Computed values

According to B3LYP-D4/C-PCM with no outer waters, [Fe(CH₃S)(H₂O)₅]²⁺(aq) (octahedral, sextet, ligand bound by 1 thiol S; ligand, in any protonation state: methanethiolate) (remark: a ligand is largely a radical, so the oxidation state is only formal) has a bond length from Fe to the ligand's thiol S of 2.299 Å, a shortest Fe–OH2 bond length of 2.101 Å and a maximum Fe–O distance to coordinated water of 2.203 Å.